Simulation summary

HSE run on wurtzite beryllium oxide, Cu interstitial, in the lowest form on its migration path (remark: a rival form or path lies close; the supercell may bias an open shell's anisotropy; not checked against measurements) finished: lowest principal value of the elastic dipole (positive if it expands the crystal) (charge 0) = 21.2 eV, middle principal value of the elastic dipole (positive if it expands the crystal) (charge 0) = 22.7 eV, highest principal value of the elastic dipole (positive if it expands the crystal) (charge 0) = 35.3 eV
HSE run on zinc selenide, Li substitutional on Zn paired with a missing Se atom, in its lowest form at each charge (remark: not checked against measurements) finished: lowest principal value of the elastic dipole (positive if it expands the crystal) (charge -1, Fermi level at the valence band top) = -10.9 eV, middle principal value of the elastic dipole (positive if it expands the crystal) (charge -1, Fermi level at the valence band top) = -5.7 eV, highest principal value of the elastic dipole (positive if it expands the crystal) (charge -1, Fermi level at the valence band top) = -4.1 eV
DD-r2SCAN run on silicon, In on a lattice site paired with S on a lattice site, in its lowest form at each charge finished: lowest principal value of the elastic dipole (positive if it expands the crystal) (charge +1, Fermi level at the valence band top) = 6.1 eV, middle principal value of the elastic dipole (positive if it expands the crystal) (charge +1, Fermi level at the valence band top) = 6.7 eV, highest principal value of the elastic dipole (positive if it expands the crystal) (charge +1, Fermi level at the valence band top) = 6.7 eV
RPBE run on rock-salt TaC (Fm-3m), Ni on Ta's site (remark: not checked against measurements) finished: lowest principal value of the elastic dipole (positive if it expands the crystal) = -1.6 eV, middle principal value of the elastic dipole (positive if it expands the crystal) = -1.6 eV, highest principal value of the elastic dipole (positive if it expands the crystal) = 2.3 eV
HSE run on gallium arsenide, antisite Ga on the As sublattice paired with a Si substitutional on As, in its lowest form at each charge (remark: the spin is unsure) finished: lowest principal value of the elastic dipole (positive if it expands the crystal) (charge 0) = -0.8 eV, middle principal value of the elastic dipole (positive if it expands the crystal) (charge 0) = 3.1 eV, highest principal value of the elastic dipole (positive if it expands the crystal) (charge 0) = 8.2 eV
r²SCAN run on monoclinic hafnium oxide, Ba substitutional on Hf paired with a missing O atom, in its lowest form at each charge (remark: not checked against measurements) finished: lowest principal value of the elastic dipole (positive if it expands the crystal) (charge -2, Fermi level at the valence band top) = 8.7 eV, middle principal value of the elastic dipole (positive if it expands the crystal) (charge -2, Fermi level at the valence band top) = 20.2 eV, highest principal value of the elastic dipole (positive if it expands the crystal) (charge -2, Fermi level at the valence band top) = 28.8 eV
GGA-PBEsol run on theta-alumina, N interstitial, in the lowest form on its migration path (remark: not checked against measurements) finished: lowest principal value of the elastic dipole (positive if it expands the crystal) (charge -1, Fermi level at the valence band top) = 5.2 eV, middle principal value of the elastic dipole (positive if it expands the crystal) (charge -1, Fermi level at the valence band top) = 10.0 eV, highest principal value of the elastic dipole (positive if it expands the crystal) (charge -1, Fermi level at the valence band top) = 19.3 eV
r²SCAN run on 4H-silicon carbide, P substitutional on C paired with a Ti substitutional on Si, in its lowest form at each charge (remark: not checked against measurements) finished: lowest principal value of the elastic dipole (positive if it expands the crystal) (charge 0) = 13.2 eV, middle principal value of the elastic dipole (positive if it expands the crystal) (charge 0) = 28.2 eV, highest principal value of the elastic dipole (positive if it expands the crystal) (charge 0) = 30.1 eV
HSE run on β-silicon nitride, C substitutional on Si paired with a Ti substitutional on Si, in its lowest form at each charge (remark: not checked against measurements) finished: lowest principal value of the elastic dipole (positive if it expands the crystal) (charge 0) = -14.1 eV, middle principal value of the elastic dipole (positive if it expands the crystal) (charge 0) = -5.7 eV, highest principal value of the elastic dipole (positive if it expands the crystal) (charge 0) = -2.9 eV
HSEsol run on rutile SnO2 (P42/mnm), Ca on Sn's site, in its lowest form at each charge (remark: not checked against measurements) finished: lowest principal value of the elastic dipole (positive if it expands the crystal) (charge -2, Fermi level at the valence band top) = 11.7 eV, middle principal value of the elastic dipole (positive if it expands the crystal) (charge -2, Fermi level at the valence band top) = 17.9 eV, highest principal value of the elastic dipole (positive if it expands the crystal) (charge -2, Fermi level at the valence band top) = 19.9 eV
DD-r2SCAN run on α-quartz silica, Zr substitutional on Si paired with the Li interstitial, in its lowest form at each charge (remark: the supercell may bias an open shell's anisotropy; not checked against measurements) finished: lowest principal value of the elastic dipole (positive if it expands the crystal) (charge 0) = 2.7 eV, middle principal value of the elastic dipole (positive if it expands the crystal) (charge 0) = 6.1 eV, highest principal value of the elastic dipole (positive if it expands the crystal) (charge 0) = 19.5 eV
HSE run on zinc-blende GaSb (F-43m), Si on Sb's site next to a vacancy of Sb, in its lowest form at each charge (remark: not checked against measurements) finished: lowest principal value of the elastic dipole (positive if it expands the crystal) (charge +2, Fermi level at the valence band top) = 4.8 eV, middle principal value of the elastic dipole (positive if it expands the crystal) (charge +2, Fermi level at the valence band top) = 4.8 eV, highest principal value of the elastic dipole (positive if it expands the crystal) (charge +2, Fermi level at the valence band top) = 5.4 eV
HSEsol run on zircon-type hafnium silicate, Al substitutional on Si paired with a P substitutional on Si, in its lowest form at each charge (remark: not checked against measurements) finished: lowest principal value of the elastic dipole (positive if it expands the crystal) (charge 0) = 3.4 eV, middle principal value of the elastic dipole (positive if it expands the crystal) (charge 0) = 3.5 eV, highest principal value of the elastic dipole (positive if it expands the crystal) (charge 0) = 6.1 eV
HSE run on rutile germanium dioxide (P4₂/mnm), Ga substitutional on Ge paired with a Sb substitutional on Ge, in its lowest form at each charge (remark: not checked against measurements) finished: lowest principal value of the elastic dipole (positive if it expands the crystal) (charge 0) = 11.1 eV, middle principal value of the elastic dipole (positive if it expands the crystal) (charge 0) = 14.5 eV, highest principal value of the elastic dipole (positive if it expands the crystal) (charge 0) = 18.6 eV
r²SCAN run on monoclinic zirconia (P2₁/c), Co interstitial, in the lowest form on its migration path (remark: a rival form or path lies close; the supercell may bias an open shell's anisotropy; not checked against measurements) finished: lowest principal value of the elastic dipole (positive if it expands the crystal) (charge +2, Fermi level at the valence band top) = 0.4 eV, middle principal value of the elastic dipole (positive if it expands the crystal) (charge +2, Fermi level at the valence band top) = 7.1 eV, highest principal value of the elastic dipole (positive if it expands the crystal) (charge +2, Fermi level at the valence band top) = 11.0 eV
r²SCAN run on wurtzite AlN (P63mc), Sc on Al's site next to Zr on Al's site, in its lowest form at each charge (remark: not checked against measurements) finished: lowest principal value of the elastic dipole (positive if it expands the crystal) (charge -1, Fermi level at the valence band top) = 6.8 eV, middle principal value of the elastic dipole (positive if it expands the crystal) (charge -1, Fermi level at the valence band top) = 32.7 eV, highest principal value of the elastic dipole (positive if it expands the crystal) (charge -1, Fermi level at the valence band top) = 32.9 eV
r²SCAN run on boron nitride (F4̄3m), C substitutional on B paired with a S substitutional on N, in its lowest form at each charge (remark: the pair may not be bound; not checked against measurements) finished: lowest principal value of the elastic dipole (positive if it expands the crystal) (charge +2, Fermi level at the valence band top) = 20.9 eV, middle principal value of the elastic dipole (positive if it expands the crystal) (charge +2, Fermi level at the valence band top) = 21.2 eV, highest principal value of the elastic dipole (positive if it expands the crystal) (charge +2, Fermi level at the valence band top) = 21.2 eV
r²SCAN run on gallium nitride, Ca substitutional on Ga paired with a F substitutional on N, in its lowest form at each charge (remark: not checked against measurements) finished: lowest principal value of the elastic dipole (positive if it expands the crystal) (charge +1, Fermi level at the valence band top) = 12.0 eV, middle principal value of the elastic dipole (positive if it expands the crystal) (charge +1, Fermi level at the valence band top) = 18.7 eV, highest principal value of the elastic dipole (positive if it expands the crystal) (charge +1, Fermi level at the valence band top) = 19.9 eV
r²SCAN run on rhombohedral lanthanum aluminate (R3̄c), N substitutional on O paired with a missing O atom, in its lowest form at each charge (remark: rough, as the host's stress is far from linear; not checked against measurements) finished: lowest principal value of the elastic dipole (positive if it expands the crystal) (charge -1, Fermi level at the valence band top) = -3.8 eV, middle principal value of the elastic dipole (positive if it expands the crystal) (charge -1, Fermi level at the valence band top) = 4.1 eV, highest principal value of the elastic dipole (positive if it expands the crystal) (charge -1, Fermi level at the valence band top) = 5.0 eV
HSE run on cubic Y2O3 (Ia-3), Ga on Y's site next to a vacancy of Y, in the lowest form on its migration path (remark: a rival form or path lies close; not checked against measurements) finished: lowest principal value of the elastic dipole (positive if it expands the crystal) (charge -3, Fermi level at the valence band top) = -2.6 eV, middle principal value of the elastic dipole (positive if it expands the crystal) (charge -3, Fermi level at the valence band top) = 7.0 eV, highest principal value of the elastic dipole (positive if it expands the crystal) (charge -3, Fermi level at the valence band top) = 17.8 eV
r²SCAN run on zinc-blende AlAs (F-43m), interstitial S, in the lowest form on its migration path (remark: not checked against measurements) finished: lowest principal value of the elastic dipole (positive if it expands the crystal) (charge 0) = 3.7 eV, middle principal value of the elastic dipole (positive if it expands the crystal) (charge 0) = 7.9 eV, highest principal value of the elastic dipole (positive if it expands the crystal) (charge 0) = 18.1 eV
HSE run on c-indium oxide, Zn substitutional on In paired with a Zr substitutional on In, in its lowest form at each charge (remark: the supercell may bias an open shell's anisotropy; not checked against measurements) finished: lowest principal value of the elastic dipole (positive if it expands the crystal) (charge +1, Fermi level at the valence band top) = -4.9 eV, middle principal value of the elastic dipole (positive if it expands the crystal) (charge +1, Fermi level at the valence band top) = -3.3 eV, highest principal value of the elastic dipole (positive if it expands the crystal) (charge +1, Fermi level at the valence band top) = -1.6 eV
r²SCAN run on zinc-blende InP (F-43m), Cd on In's site next to interstitial H, in its lowest form at each charge finished: lowest principal value of the elastic dipole (positive if it expands the crystal) (charge 0) = 4.3 eV, middle principal value of the elastic dipole (positive if it expands the crystal) (charge 0) = 4.3 eV, highest principal value of the elastic dipole (positive if it expands the crystal) (charge 0) = 5.2 eV
HSE run on beta-gallium oxide (C2/m), Cl substitutional on O paired with a Zn substitutional on Ga, in its lowest form at each charge (remark: the supercell may bias an open shell's anisotropy; not checked against measurements) finished: lowest principal value of the elastic dipole (positive if it expands the crystal) (charge +1, Fermi level at the valence band top) = 12.6 eV, middle principal value of the elastic dipole (positive if it expands the crystal) (charge +1, Fermi level at the valence band top) = 15.3 eV, highest principal value of the elastic dipole (positive if it expands the crystal) (charge +1, Fermi level at the valence band top) = 16.5 eV
DD-r2SCAN run on zinc oxide, Cu substitutional on Zn paired with a Sn substitutional on Zn, in its lowest form at each charge (remark: not checked against measurements) finished: lowest principal value of the elastic dipole (positive if it expands the crystal) (charge +2, Fermi level at the valence band top) = 9.2 eV, middle principal value of the elastic dipole (positive if it expands the crystal) (charge +2, Fermi level at the valence band top) = 12.1 eV, highest principal value of the elastic dipole (positive if it expands the crystal) (charge +2, Fermi level at the valence band top) = 13.2 eV
HSE run on gallium phosphide, Si substitutional on Ga paired with a Te substitutional on P, in its lowest form at each charge (remark: not checked against measurements) finished: lowest principal value of the elastic dipole (positive if it expands the crystal) (charge 0) = 5.3 eV, middle principal value of the elastic dipole (positive if it expands the crystal) (charge 0) = 5.3 eV, highest principal value of the elastic dipole (positive if it expands the crystal) (charge 0) = 9.2 eV
DD-r2SCAN run on zinc-blende ZnS (F-43m), Al on Zn's site next to Na on Zn's site, in its lowest form at each charge (remark: not checked against measurements) finished: lowest principal value of the elastic dipole (positive if it expands the crystal) (charge 0) = 5.5 eV, middle principal value of the elastic dipole (positive if it expands the crystal) (charge 0) = 5.7 eV, highest principal value of the elastic dipole (positive if it expands the crystal) (charge 0) = 6.8 eV
HSE run on hexagonal lanthanum oxide, Pd interstitial, in the lowest form on its migration path (remark: a rival form or path lies close; not checked against measurements) finished: lowest principal value of the elastic dipole (positive if it expands the crystal) (charge 0) = 13.2 eV, middle principal value of the elastic dipole (positive if it expands the crystal) (charge 0) = 14.5 eV, highest principal value of the elastic dipole (positive if it expands the crystal) (charge 0) = 26.3 eV
DD-r2SCAN run on zircon (ZrSiO₄), Y substitutional on Zr paired with an Y substitutional on Zr, in its lowest form at each charge (remark: the supercell may bias an open shell's anisotropy; not checked against measurements) finished: lowest principal value of the elastic dipole (positive if it expands the crystal) (charge -1, Fermi level at the valence band top) = 23.5 eV, middle principal value of the elastic dipole (positive if it expands the crystal) (charge -1, Fermi level at the valence band top) = 26.5 eV, highest principal value of the elastic dipole (positive if it expands the crystal) (charge -1, Fermi level at the valence band top) = 27.9 eV
HSE run on MgO (Fm-3m), N on O's site next to a vacancy of O, in the lowest form on its migration path (remark: a rival form or path lies close; not checked against measurements) finished: lowest principal value of the elastic dipole (positive if it expands the crystal) (charge -1, Fermi level at the valence band top) = 6.8 eV, middle principal value of the elastic dipole (positive if it expands the crystal) (charge -1, Fermi level at the valence band top) = 7.4 eV, highest principal value of the elastic dipole (positive if it expands the crystal) (charge -1, Fermi level at the valence band top) = 7.6 eV
r²SCAN run on cubic BAs (F-43m), Fe on B's site, in its lowest form at each charge (remark: not checked against measurements) finished: lowest principal value of the elastic dipole (positive if it expands the crystal) (charge -1, Fermi level at the valence band top) = 11.5 eV, middle principal value of the elastic dipole (positive if it expands the crystal) (charge -1, Fermi level at the valence band top) = 11.5 eV, highest principal value of the elastic dipole (positive if it expands the crystal) (charge -1, Fermi level at the valence band top) = 14.2 eV
DD-r2SCAN run on HfZrO4 (Pc), C on O's site next to Ga on Hf's site, an ordered alloy, in its lowest form at each charge (remark: not checked against measurements) finished: lowest principal value of the elastic dipole (positive if it expands the crystal) (charge +1, Fermi level at the valence band top) = -2.7 eV, middle principal value of the elastic dipole (positive if it expands the crystal) (charge +1, Fermi level at the valence band top) = 4.9 eV, highest principal value of the elastic dipole (positive if it expands the crystal) (charge +1, Fermi level at the valence band top) = 10.0 eV